Calculated properties

According to rev-vdW-DF2//r2SCAN+rVV10, the reaction SiHCl3(g) → SiCl3* + H* (dissociative adsorption; SiCl3 goes to the Ge rest atom and H to the Ge adatom) at an adatom and the nearest rest atom (bare Ge and bare Ge) on bare Ge(111)-(2×2) surface with adatoms (A = 1.66 nm² per surface cell) (remark: not checked against measurements) has an E$_{ads}$ of the unreacted molecule (negative = bound) of -0.39 eV, a reaction energy from separated reactants to product of -0.18 eV and a reaction energy ΔE, separated reactants → product, at the most favorable site found of -0.65 eV.
At the RPBE//r2SCAN+rVV10 level, the reaction N2H4(g) → NH2* + NH2* (dissociative adsorption; NH2 goes to the N atom and NH2 to the In atom) at two top atoms that face each other across a trough (bare In and bare N) on clean InN (10$\bar{1}$0) (A = 1.61 nm² per surface cell) (remark: not checked against measurements) shows an E$_{ads}$ of the unreacted molecule (negative = bound) of -1.03 eV and a reaction energy from separated reactants to product of -1.20 eV.
At the r2SCAN+rVV10 level, the etch step (*Si)GeF3 + F2(g) → *SiF + GeF4(g) (F2 breaking the last Ge-Si back bond; once the site has reacted with 2 F2; Ge in place of the reacting Si atom) on Si(100)-(2×1):F with one F on each dimer atom (surface area of 1.18 nm² per cell) (remark: not checked against measurements) shows an adsorption energy E$_{ads}$ prior to reaction, with negative values for exothermic adsorption of -0.17 eV.
According to HSE06-D3(BJ)//r2SCAN+rVV10 with a ωB97M-V cluster correction, the reaction O-SiH(NMe2)2* + Me2NNH2 → O-SiH(NMe2)(NHNMe2)* + HNMe2 (co-reactant's ligand exchange; following O-H* + SiH(NMe2)3 → O-SiH(NMe2)2* + HNMe2; the grafted Si is bonded to one O of the surface) on (101) face of α-cristobalite (SiO$_2$) bearing 4.9 single silanols (≡Si–OH) per square nanometre (in-plane supercell area of 1.63 nm²) (remark: not checked against measurements) has a binding energy of the reactant to the surface (negative if bound) of -1.11 eV, an energy of the separated products relative to the separated reactants of -0.05 eV, an energy of reaction with all products still adsorbed, relative to the isolated reactants of -0.77 eV and an E$_{des}$ of the gas-phase product of 0.72 eV.
At the RPBE//r2SCAN+rVV10 level, the etch step (*N)2SiF2 + HF(g) → (*N)SiF3 + *NH (HF breaking the Si-N back bond, with a neighbouring group of the surface as the proton's relay; once the site has reacted with 1 HF) on β-Si3N4(10-10) with 4.5 NH2 and 4.5 NH per nm² (1.32 nm² cell) (remark: not checked against measurements) shows an adsorption energy ΔE$_{ads}$ of the unreacted species (more negative = more strongly bound) of -0.56 eV and a product energy relative to the separated reactants of -0.66 eV.
At the RPBE//r2SCAN+rVV10 level, the reaction O-H* + HfCl4 → O-HfCl3* + HCl (first ligand exchange) on hydroxylated monoclinic HfO2(-111), with 2.3 terminal OH, 2.3 bridging OH and 2.3 H2O per nm² (1.31 nm² cell) (remark: not checked against measurements; includes a rearrangement of the surface; other bonds change too) shows a binding energy of the reactant to the surface (negative if bound) of -0.48 eV.
According to HSE06-D3(BJ)//r2SCAN+rVV10, the reaction PH2C(CH3)3(g) → PHC(CH3)3* + H* (dissociative adsorption; PHC(CH3)3 goes to the In atom and H to the As atom) at a threefold atom at the trench's edge and the dimer atom that it bears (bare In and bare As) on bare InAs(001)-β2(2×4) (A = 2.96 nm² per surface cell) (remark: not checked against measurements) has an E$_{ads}$ of the unreacted molecule (negative = bound) of -1.37 eV and a reaction energy from separated reactants to product of -0.91 eV.
At the HSE06-D3(BJ)//r2SCAN+rVV10 level, the reaction O-In(NMe2)2* + H2O → O-In(NMe2)(OH)* + HNMe2 (co-reactant's ligand exchange; following O-H* + In(NMe2)3 → O-In(NMe2)2* + HNMe2; the grafted In is bonded to one O and one OH of the surface) on hydroxylated wurtzite ZnO(0001), with 5.6 bridging OH per nm² (1.08 nm² cell) (remark: not checked against measurements; the polar slab has an unscreened field; the reference surface relaxed to a lower form) shows an E$_{ads}$ of the unreacted molecule (negative = bound) of -1.17 eV, an overall reaction energy, from separated reactants to separated products of 0.28 eV, an energy of reaction from isolated reactants to isolated products, at the best site identified of -0.34 eV, an E(adsorbed products) − E(separated reactants), before desorption of -1.07 eV and a desorption energy of the gas-phase product of 1.35 eV.